formula  space group  functional  formation energy [eV/atom]
Nb3C2O2  #164  r2SCAN  -1.4
Na3LiNb4O12  R-3  PBEsol  -2.6
Cu5Sn2S7  C2  r2SCAN  -0.4
CsRb2As2Cl9  #164  r2SCAN+rVV10  -1.6